r²SCAN+rVV10//rev-vdW-DF2 gives breakdown of OC(O)CFO already adsorbed on iridium (100) into CFO* and CO$_{2}$* (remark: the same calculation in rev-vdW-DF2 missed its lab check) a reaction barrier measured from the adsorbed reactant of 0.58 eV.

r²SCAN+rVV10//rev-vdW-DF2 predicts that the reaction Ru(Me-amd)2(CO)2* → Ru(Me-amd)2(CO)* + CO* on Ru(10-15) precovered with 10.6 B per nm² (1.69 nm² cell, Me-amd: N,N'-dimethylacetamidinate) (remark: the same calculation in rev-vdW-DF2 missed its lab check on clean surfaces' barriers; the surface itself rearranges; a bond is so stretched that an adsorbate may be little more than its pieces; the barrier may be far too high, as the path may not begin at the reactant's lowest pose; the saddle has no imaginary mode on a rigid slab; the search may have missed a lower arrangement of the layer) has a reaction barrier measured from the adsorbed reactant of 0.33 eV.

optB88-vdW//rev-vdW-DF2 gives the reaction Rh(hfac)(CO)$_{2}$* → Rh(CF$_{3}$C(O)CC(CF$_{3}$)O)(CO)$_{2}$* + H* on Rh(111) precovered with 5.7 CO per nm² (1.57 nm² cell, hfac: hexafluoroacetylacetonate) (remark: the same calculation in rev-vdW-DF2 missed its lab check on clean surfaces' barriers; the barrier may be too high, as the path starts above the reactants' lowest state) a reaction barrier measured from the adsorbed reactant of 1.45 eV, a transition-state level on the energy profile, with the gas-phase reactant as zero of -1.24 eV and a ΔΔE_TS (covered − clean, each vs. gas phase) of 0.68 eV.

rev-vdW-DF2 predicts that the reaction HCOOH* → CHOH* + O* on Mo(321) precovered with 1.2 PhEt per nm² (1.67 nm² cell, PhEt: ethylbenzene) (remark: this method missed its lab check on clean surfaces' barriers) has a reaction barrier measured from the adsorbed reactant of 0.42 eV and a reverse reaction barrier with respect to separately adsorbed products of 1.58 eV.

r²SCAN+rVV10//rev-vdW-DF2 predicts that the reaction Al(CH3)2Cl* → Al(CH3)Cl* + CH3* on Al-terminated RuAl(100) precovered with 1.9 chd per nm² (1.61 nm² cell, chd: 1,3-cyclohexadiene) (remark: the same calculation in rev-vdW-DF2 missed its lab check on clean surfaces' barriers) has a reaction barrier measured from the adsorbed reactant of 1.15 eV and a transition-state level on the energy profile, with the gas-phase reactant as zero of -0.89 eV.

rev-vdW-DF2 gives the reaction SiCl3CH3* → SiCl2CH3* + Cl* on Ni/Si-terminated NiSi(010) (axes b < a < c) (remark: this method missed its lab check) a reaction barrier measured from the adsorbed reactant of 0.76 eV and a transition-state level on the energy profile, with the gas-phase reactant as zero of 0.34 eV.